Calculated properties

InGaZnO4 in the amorphous phase, Ga atom (bonded to 4 O; 2.57 Å from the defect) at an O vacancy (charge +2; the missing O was bonded to 2 In and 1 Ga; nearest metals Ga at 2.1 Å, In at 2.5 Å, In at 2.5 Å, Ga at 2.6 Å and Ga at 3.3 Å) | LAK on r2SCAN geometries (remark: such values missed their lab check; a learned potential made the glass) | gallium-71 quadrupolar coupling C_Q: 12.8 MHz
hydroxylated α-Al2O3(0001), with 15.3 bridging OH per nm², C atom (in a molecule with no bond to the surface; bonded to 3 H and C; one of 2 alike) of intact adsorbed acetylacetone (enol), coverage 0.73 per nm² | r2SCAN ΔSCF on r2SCAN+rVV10 geometries (remark: not checked against measurements) | C 1s XPS chemical shift vs. C bonded to 3 H and one C (1.50 Å bond to its heavy neighbor) in gaseous acetylacetone: -1.08 eV | initial-state part of the C 1s shift (relative to C bonded to 3 H and C in gaseous Hacac, 1.50 Å from its heavy neighbour): -0.20 eV | final-state (screening) part of the C 1s shift (relative to C bonded to 3 H and C in gaseous Hacac, 1.50 Å from its heavy neighbour): -0.88 eV
NaCl (space group Fm-3m), cleavage on the (210) plane, cut between atomic planes 1.25 Å apart, with Na and Cl outermost on both sides | r2SCAN (remark: not checked against measurements) | relaxed work of separation W_sep in the 1×1 surface cell (both surfaces combined): 0.649 J/m^2 | unrelaxed work of separation (both surfaces combined): 0.713 J/m^2 | peak tensile stress in unrelaxed cleavage: 4.16 GPa | displacement jump at peak traction: 0.6 Å | unrelaxed work of separation per bond broken: 0.26 eV
gaseous InEt3⁻, doublet, anion of: triethylindium | ωB97X-D3(BJ) | central atom–ligand distance d(In–C): 2.233 Å | smallest C–In–C valence angle: 105 deg | widest C–In–C angle: 110 deg
CHC(O)CH2O* dissociation to CHC(O)CHO* + H* at the (111) surface of copper | harmonic transition-state theory on r2SCAN+rVV10//rev-vdW-DF2 (remark: the same calculation in rev-vdW-DF2 missed its lab check on barriers) | 200 °C forward rate constant, log10(k/s⁻¹): 2.5 | 300 °C forward rate constant, log10(k/s⁻¹): 4.5 | 400 °C forward rate constant, log10(k/s⁻¹): 5.8 | log₁₀(k_−1/s⁻¹), reverse step, per site with θ = 1 for each reacting adsorbate, T = 300 °C: 5.5
interstitial O in non-crystalline In2O3, site that at defect charge 0 hosts a peroxo group, with two O–In bonds of 2.13 and 2.21 Å from one O and two of 2.18 and 2.28 Å from the other | HISS (remark: a learned potential made the glass; not checked against measurements, and a related check on crystals missed; a single hole may be bound too weakly; one site in one model) | acceptor level (0/-1) below Ec: 0.27 eV | double acceptor level (-1/-2) below Ec: 1.27 eV | acceptor level (0/-1) above Ev: 2.61 eV | double acceptor level (-1/-2) above Ev: 1.61 eV
the aqueous equilibrium [PbF(H2O)3]⁺ ⇌ [PbF(OH)(H2O)2] + H⁺ | ωB97M-V/C-PCM//B3LYP-D4 with no outer waters and a literature proton hydration energy (remark: the same calculation in ωB97M-V/SMD missed its lab check) | acidity constant pK_a at 25 °C: 4.0
SiH2N(C(CH3)(NCH(CH3)2))(CH(CH3)2) adsorbed on Co(0001) | rev-vdW-DF2 | nearest surface Co distance from adsorbate N: 2.04 Å | nearest surface Co distance from adsorbate Si: 2.20 Å | nearest surface Co distance from adsorbate H: 1.61 Å | longest C-C bond length in the adsorbate: 1.53 Å | max. C-N bond length (adsorbate): 1.51 Å | N-Si bond length of the adsorbed species: 1.88 Å
fragmentation of adsorbed SiI2N(CH3)2 into N(CH3)2 and SiI2 adspecies on Si-terminated NbSi2(10-12) | harmonic transition-state theory on RPBE//rev-vdW-DF2 | 200 °C forward rate constant, log10(k/s⁻¹): 7.7 | 300 °C forward rate constant, log10(k/s⁻¹): 8.6 | 400 °C forward rate constant, log10(k/s⁻¹): 9.3
polar orthorhombic Hf0.5Zr0.5O2 (space group 29) with a cation-site Ce fraction of 6.25%, (111) film with εxx = εyy = -3% in the film plane, one Hf15Zr15Ce2O64 SQS supercell, all polar units switched together via the tetragonal phase | r2SCAN (remark: the same calculation in r2SCAN+rVV10 missed its lab check; real films switch at far lower fields) | homogeneous-switching coercive field from the path's steepest slope, forward: 14.2 MV/cm | intrinsic coercive field from the maximum slope of the switching path, backward: 7.2 MV/cm
transition state of the gas-phase ligand metathesis of B(CH3)3 with Zn(C2H5)2 yielding B(CH2CH3)(CH3)2 and Zn(C2H5)(CH3), singlet pathway, elementary step 1 of 2 | ωB97X-D3(BJ) | d(Zn–C) for the bond formed by the reaction: 2.53 Å | Mayer bond order (MBO) of the Zn–C bond created during the reaction: 0.11
a-Si3N4 slab terminated by NH2 (4.3 nm⁻²) and NH (4.3 nm⁻²), reaction [C5H7O2]* + Hf(NO3)4 → NO3* + [C5H7O2]Hf(NO3)3 at a full inhibitor layer of acetylacetone (enol) (bound by Hacac + NH2* → C5H7O2* + NH3; 3.4 per nm²), surface cell area 1.16 nm², p = 10 Pa | transition-state theory on r2SCAN+rVV10 (remark: not checked against measurements; a higher saddle may lie on the way; from a constrained structure, not a true saddle; its edge-sharing tetrahedra may be unusually reactive; one patch of a glass that a learned potential made; the slab has a lower form; with estimated vibrations) | log10(r_net / s⁻¹) per site at 150 °C, competing reactions neglected: -39.1 | log10(r_net / s⁻¹) per site at 250 °C, competing reactions neglected: -30.4 | log10(r_net / s⁻¹) per site at 350 °C, competing reactions neglected: -26.1